Cr2FeP3 (210) surface (Pnma) by r2SCAN meta-GGA => surface energy σ 1.8 J m-2
Co3Sn2Si6 (C2/m), no spin by r2SCAN meta-GGA => D_calc 5.70 g/cm³, cohesive energy E_c 4.70 eV per atom, DOS at E_F 0.287 per eV per atom